Simulation summary

crystal, space group, case, method, remark, surface energy [J m-2], expt.
rhombohedral Sn6In6CdCs6(10-10) slab, "R-3, No. 148", -, r2SCAN, -, 0.22, -
orthorhombic Sn3InMn8S16(010) slab, "Pmmm, No. 47", -, r2SCAN, -, 0.41, -
SrCa(O2)2, C2, (10-1) surface, r2SCAN, -, 0.51, -
TaSe3, P21/m, (10-1) surface, r2SCAN+rVV10, -, 0.20, -
V2Mn5Co2Ga3, I4mm, (116) surface, r2SCAN, -, 1.94, -
tetragonal GaSbS4(103) slab, "I-4, No. 82", -, r2SCAN+rVV10, perhaps lowered by a distortion, 0.44, -
cubic Cu10Si3(110) slab, "P-43m, No. 215", -, r2SCAN, -, 1.26, -
trigonal Mn2HgSr2Ba2O9(11-20) slab, "P321, No. 150", -, r2SCAN+U, -, 0.77, -
tetragonal W2Sr3O7(103) slab, "I4/mmm, No. 139", -, r2SCAN, perhaps lowered by a distortion, 1.07, -
hexagonal VHfN3(10-11) slab, "P6_3/mmc, No. 194", -, r2SCAN, -, 0.98, -
orthorhombic Ti2SrO5(010) slab, "Cmcm, No. 63", -, r2SCAN, -, 0.68, -
hexagonal diamond elemental silicon(10-11) slab, "P6_3/mmc, No. 194", -, r2SCAN, -, 1.58, Si (Fd-3m): surface energy = 1.24 J/m²